DFT results

[r²SCAN+rVV10] Pb dopant on the Hf site at the 180° (010) domain wall in orthorhombic Pca2_1 Hf0.5Zr0.5O2, with the tetragonal pattern reversed and the polar layers in register, which is locally Pbca, cations ordered in planes that alternate along c, charge 0, defect at (0, 0, 0) of the non-polar parent's cell, one defect per 53 Å² of wall: shortest lead bond at the most stable domain-wall position = 2.10 Å, Bader charge of Pb at its most stable site at the domain wall = 2.22 e, distance from Pb to its nearest bonded neighbor in the preferred domain = 2.09 Å, AIM charge of Pb (Bader partitioning) in the domain of lowest energy = 2.23 e